First-principles data

MACE-MPA-0 (machine-learned potential) run on cubic ordered SrCd0.5Hg0.5 (Fm-3m, No. 225) finished: energy of mixing from SrCd and SrHg in the Pm-3m structure = 1.836 meV/atom